{"formula": "amorphous In-Ga oxide (In:Ga = 1:5)", "case": "O atom (neighbours Ga at 1.85 Å (which has 4 O), Ga at 1.87 Å (4 O), Ga at 2.04 Å (5 O); 2.33 Å from the defect) at interstitial H (charge -1; as H on metal; nearest metals Ga at 1.5 Å, Ga at 2.7 Å, Ga at 2.9 Å, In at 3.2 Å and Ga at 3.3 Å)", "xc": "DFT-r2SCAN", "remark": "not checked against measurements; a learned potential made the glass; usually not the lowest form at this charge; includes a lasting rearrangement of the glass; without the cell's charged background, about 0.2 eV higher per unit of positive charge; with the core hole its sign may differ", "initial-state oxygen 1s core-electron binding energy minus its mean value in the film without defects [eV]": -0.13, "ΔEB(O 1s, initial state) with respect to the same site in the defect-free cell [eV]": -0.73}
{"formula": "amorphous InGaO_x (In/Ga = 1/2)", "case": "O atom (bonded to 1 In and 2 Ga; to 1 In and 3 Ga without the defect; 1.88 Å from the defect) at an O vacancy (charge +2; the missing O was bonded to 1 In and 2 Ga; nearest metals Ga at 2.0 Å, Ga at 2.3 Å, In at 2.5 Å, Ga at 2.9 Å and Ga at 3.1 Å)", "xc": "DFT-r2SCAN", "remark": "not checked against measurements; a learned potential made the glass; without the cell's charged background, about 0.2 eV higher per unit of positive charge; with the core hole its sign may differ", "initial-state oxygen 1s core-electron binding energy minus its mean value in the film without defects [eV]": 0.28, "ΔEB(O 1s, initial state) with respect to the same site in the defect-free cell [eV]": 0.19}
{"formula": "amorphous Ga2O3", "case": "O atom (bonded to 3 Ga; 3.50 Å from the defect) at interstitial H (charge -1; as a hydroxyl; nearest metals Ga at 2.5 Å, Ga at 2.6 Å, Ga at 3.1 Å, Ga at 3.1 Å and Ga at 3.2 Å)", "xc": "DFT-r2SCAN", "remark": "not checked against measurements; a learned potential made the glass; metals trap two of the electrons; includes a lasting rearrangement of the glass; without the cell's charged background, about 0.2 eV higher per unit of positive charge; with the core hole its sign may differ", "initial-state oxygen 1s core-electron binding energy minus its mean value in the film without defects [eV]": -0.81, "ΔEB(O 1s, initial state) with respect to the same site in the defect-free cell [eV]": -0.41}
{"formula": "amorphous In-Ga-Zn oxide (In:Ga:Zn = 3:2:1)", "case": "O atom (bonded to 1 In and 2 Ga; 2.89 Å from the defect) at an O vacancy (charge +2; the missing O was bonded to 4 In; nearest metals In at 2.3 Å, In at 2.4 Å, In at 2.6 Å, In at 2.7 Å and Ga at 3.3 Å)", "xc": "DFT-r2SCAN", "remark": "not checked against measurements; a learned potential made the glass; the structure isn't a minimum in HSE06; without the cell's charged background, about 0.2 eV higher per unit of positive charge; with the core hole its sign may differ", "initial-state oxygen 1s core-electron binding energy minus its mean value in the film without defects [eV]": -0.01, "ΔEB(O 1s, initial state) with respect to the same site in the defect-free cell [eV]": -0.10}
{"formula": "amorphous InZnO_x (In/Zn = 1/2)", "case": "O atom (bonded to 2 In and 2 Zn; 3.86 Å from the defect) at interstitial H (charge -1; as a hydroxyl; nearest metals Zn at 2.2 Å, Zn at 2.4 Å, Zn at 2.5 Å, In at 2.7 Å and In at 2.7 Å)", "xc": "DFT-r2SCAN", "remark": "not checked against measurements; a learned potential made the glass; metals trap two of the electrons, and in HSE06 such forms are almost never as stable as charge +1; includes a lasting rearrangement of the glass; without the cell's charged background, about 0.2 eV higher per unit of positive charge; with the core hole its sign may differ", "initial-state oxygen 1s core-electron binding energy minus its mean value in the film without defects [eV]": -0.29, "ΔEB(O 1s, initial state) with respect to the same site in the defect-free cell [eV]": 0.33}
{"formula": "amorphous In-Ga-Zn oxide (In:Ga:Zn = 3:1:2)", "case": "O atom (bonded to 4 In; 3.91 Å from the defect) at interstitial H (charge -1; as H on metal; nearest metals In at 1.9 Å, In at 2.0 Å, Zn at 2.3 Å, Zn at 2.8 Å and In at 3.2 Å)", "xc": "DFT-r2SCAN", "remark": "not checked against measurements; a learned potential made the glass; usually not the lowest form at this charge; without the cell's charged background, about 0.2 eV higher per unit of positive charge; with the core hole its sign may differ", "initial-state oxygen 1s core-electron binding energy minus its mean value in the film without defects [eV]": -0.19, "ΔEB(O 1s, initial state) with respect to the same site in the defect-free cell [eV]": -0.12}
{"formula": "amorphous GaZnO_x (Ga/Zn = 1/5)", "case": "O atom (bonded to 1 Ga and 2 Zn; 3.67 Å from the defect) at an O vacancy (charge +2; the missing O was bonded to 2 Ga and 1 Zn; nearest metals Ga at 1.9 Å, Zn at 2.2 Å, Zn at 3.3 Å, Zn at 3.5 Å and Zn at 3.5 Å)", "xc": "DFT-r2SCAN", "remark": "not checked against measurements; a learned potential made the glass; includes a lasting rearrangement of the glass; without the cell's charged background, about 0.2 eV higher per unit of positive charge; with the core hole its sign may differ", "initial-state oxygen 1s core-electron binding energy minus its mean value in the film without defects [eV]": -0.20, "ΔEB(O 1s, initial state) with respect to the same site in the defect-free cell [eV]": -0.01}
{"formula": "amorphous indium gallium zinc oxide with an atomic ratio of In:Ga:Zn = 1:2:1", "case": "O atom (bonded to 2 Ga and 1 Zn; 3.33 Å from the defect) at interstitial H (charge +1; as a hydroxyl; nearest metals Ga at 2.5 Å, Ga at 2.5 Å, Zn at 2.9 Å, In at 3.0 Å and In at 4.0 Å)", "xc": "DFT-r2SCAN", "remark": "not checked against measurements; a learned potential made the glass; includes a lasting rearrangement of the glass; without the cell's charged background, about 0.2 eV higher per unit of positive charge; with the core hole its sign may differ", "initial-state oxygen 1s core-electron binding energy minus its mean value in the film without defects [eV]": -0.20, "ΔEB(O 1s, initial state) with respect to the same site in the defect-free cell [eV]": -0.03}
{"formula": "amorphous indium gallium zinc oxide with an atomic ratio of In:Ga:Zn = 3:1:1", "case": "O atom (neighbours Zn at 2.09 Å (which has 4 O), In at 2.19 Å (5 O), In at 2.25 Å (5 O), In at 2.31 Å (4 O); 2.42 Å from the defect) at an O vacancy holding one H (charge -1; as H on metal; the missing O was bonded to 2 In and 2 Zn; nearest metals Zn at 1.8 Å, Zn at 1.9 Å, In at 2.1 Å, In at 2.6 Å and Zn at 3.7 Å)", "xc": "DFT-r2SCAN", "remark": "not checked against measurements; a learned potential made the glass; it may ionize in a larger cell; metals trap two of the electrons, and in HSE06 such forms are almost never as stable as charge +1; without the cell's charged background, about 0.2 eV higher per unit of positive charge; with the core hole its sign may differ", "initial-state oxygen 1s core-electron binding energy minus its mean value in the film without defects [eV]": 0.11, "ΔEB(O 1s, initial state) with respect to the same site in the defect-free cell [eV]": 0.32}
{"formula": "amorphous indium gallium zinc oxide with an atomic ratio of In:Ga:Zn = 1:1:2", "case": "O atom (bonded to 1 In and 2 Zn; 2.90 Å from the defect) at an O vacancy (charge 0; the missing O was bonded to 2 Ga and 1 Zn; nearest metals Ga at 1.5 Å, Ga at 1.7 Å, Zn at 2.0 Å, Zn at 3.5 Å and Ga at 3.6 Å)", "xc": "DFT-r2SCAN", "remark": "not checked against measurements; a learned potential made the glass; with the core hole its sign may differ", "initial-state oxygen 1s core-electron binding energy minus its mean value in the film without defects [eV]": -0.54, "ΔEB(O 1s, initial state) with respect to the same site in the defect-free cell [eV]": 0.11}
{"formula": "amorphous GaZnO_x (Ga/Zn = 5/1)", "case": "O atom (bonded to 3 Ga; 3.68 Å from the defect) at an O vacancy (charge +2; the missing O was bonded to 3 Ga; nearest metals Ga at 2.6 Å, Ga at 2.7 Å, Ga at 2.8 Å, Ga at 3.0 Å and Ga at 3.4 Å)", "xc": "DFT-r2SCAN", "remark": "not checked against measurements; a learned potential made the glass; without the cell's charged background, about 0.2 eV higher per unit of positive charge; with the core hole its sign may differ", "initial-state oxygen 1s core-electron binding energy minus its mean value in the film without defects [eV]": -0.02, "ΔEB(O 1s, initial state) with respect to the same site in the defect-free cell [eV]": 0.10}
{"formula": "amorphous indium gallium zinc oxide with an atomic ratio of In:Ga:Zn = 1:4:1", "case": "O atom (bonded to 3 Ga; 3.33 Å from the defect) at an O vacancy (charge 0; the missing O was bonded to 1 In, 1 Ga and 1 Zn; nearest metals In at 2.3 Å, Zn at 2.3 Å, Ga at 2.6 Å, Ga at 2.6 Å and Zn at 3.2 Å)", "xc": "DFT-r2SCAN", "remark": "not checked against measurements; a learned potential made the glass; it may ionize in a larger cell; includes a lasting rearrangement of the glass; with the core hole its sign may differ", "initial-state oxygen 1s core-electron binding energy minus its mean value in the film without defects [eV]": -0.28, "ΔEB(O 1s, initial state) with respect to the same site in the defect-free cell [eV]": -0.25}
{"formula": "amorphous GaZnO_x (Ga/Zn = 2/1)", "case": "O atom (bonded to 2 Ga and 1 Zn; 3.20 Å from the defect) at an O vacancy (charge 0; the missing O was bonded to 3 Ga; nearest metals Ga at 1.4 Å, Ga at 2.2 Å, Ga at 2.8 Å, Zn at 3.3 Å and Ga at 3.3 Å)", "xc": "DFT-r2SCAN", "remark": "not checked against measurements; a learned potential made the glass; with the core hole its sign may differ", "initial-state oxygen 1s core-electron binding energy minus its mean value in the film without defects [eV]": -0.24, "ΔEB(O 1s, initial state) with respect to the same site in the defect-free cell [eV]": -0.11}
{"formula": "amorphous InGaO_x (In/Ga = 2/1)", "case": "O atom (bonded to 4 In; 3.54 Å from the defect) at interstitial H (charge -1; as a hydroxyl; nearest metals In at 2.8 Å, In at 2.8 Å, In at 3.0 Å, In at 3.0 Å and In at 3.2 Å)", "xc": "DFT-r2SCAN", "remark": "not checked against measurements; a learned potential made the glass; metals trap two of the electrons, and in HSE06 such forms are almost never as stable as charge +1; includes a lasting rearrangement of the glass; without the cell's charged background, about 0.2 eV higher per unit of positive charge; with the core hole its sign may differ", "initial-state oxygen 1s core-electron binding energy minus its mean value in the film without defects [eV]": -0.01, "ΔEB(O 1s, initial state) with respect to the same site in the defect-free cell [eV]": 0.03}
{"formula": "amorphous In-Ga oxide (In:Ga = 1:1)", "case": "O atom (bonded to 3 In and 1 Ga; 3.52 Å from the defect) at interstitial H (charge -1; as H on metal; nearest metals Ga at 1.5 Å, In at 2.0 Å, In at 2.8 Å, Ga at 3.1 Å and In at 3.5 Å)", "xc": "DFT-r2SCAN", "remark": "not checked against measurements; a learned potential made the glass; usually not the lowest form at this charge; without the cell's charged background, about 0.2 eV higher per unit of positive charge; with the core hole its sign may differ", "initial-state oxygen 1s core-electron binding energy minus its mean value in the film without defects [eV]": -0.50, "ΔEB(O 1s, initial state) with respect to the same site in the defect-free cell [eV]": 0.04}
{"formula": "amorphous InZnO_x (In/Zn = 2/1)", "case": "O atom (bonded to 4 In and 1 Zn; 2.33 Å from the defect) at an O vacancy holding one H (charge -1; as H on metal; the missing O was bonded to 3 In; nearest metals In at 1.7 Å, In at 2.3 Å, In at 2.5 Å, In at 3.0 Å and In at 3.0 Å)", "xc": "DFT-r2SCAN", "remark": "not checked against measurements; a learned potential made the glass; the structure isn't a minimum in HSE06; it may ionize in a larger cell; metals trap two of the electrons, and in HSE06 such forms are almost never as stable as charge +1; without the cell's charged background, about 0.2 eV higher per unit of positive charge; with the core hole its sign may differ", "initial-state oxygen 1s core-electron binding energy minus its mean value in the film without defects [eV]": 0.29, "ΔEB(O 1s, initial state) with respect to the same site in the defect-free cell [eV]": 0.22}